DFT results

Compound & Space group & Functional & Remark & Result \\
\hline
trigonal Al$_2$NP & #156 & r2SCAN meta-GGA & doubtful: it includes the strain energy of another functional's geometry & ΔH$_f$ -0.8 eV/atom \\
monoclinic Tl$_3$Al$_2$GaSe$_5$Te & #8 & r2SCAN+D3(BJ) & - & hole effective mass m$_h$* harmonically averaged over directions 0.262 mₑ; mixing energy relative to Tl$_3$Ga$_3$Se$_5$Te and Tl$_3$Al$_3$Se$_5$Te in the Cm structure -12.54 meV atom⁻¹ \\